{"compound": "CO-precovered Ru(0001) (5.9 CO per nm²) with adsorbed CO2", "system": "cell cross-section 1.02 nm^2", "method": "rev-vdW-DF2", "Bader charge on the adsorbate (net) [e]": -0.84, "ΔWF on adsorption [eV]": 0.15, "highest-frequency harmonic mode of the adsorbate [1/cm]": 1323}
{"compound": "CCH(O)CHCHCHCH ring adsorbed on Rh(211)", "method": "rev-vdW-DF2", "Bader charge on the adsorbate (net) [e]": -0.73, "ΔWF on adsorption, 1.07 nm² per adsorbate [eV]": -0.67, "highest-frequency harmonic mode of the adsorbate [1/cm]": 3061}